Simulation summary

- am-InGaZnO4, Ga atom (bonded to 4 O; 2.92 Å from the defect) at interstitial H (charge -1; as H on metal; nearest metals Ga at 1.5 Å, Zn at 2.3 Å, Ga at 2.5 Å, Ga at 2.9 Å and Zn at 3.0 Å): LAK on r²SCAN geometries (remark: such values missed their lab check; a learned potential made the glass; the structure isn't a minimum in HSE06; usually not the lowest form at this charge) quadrupole coupling C_Q of ⁷¹Ga -14.2 MHz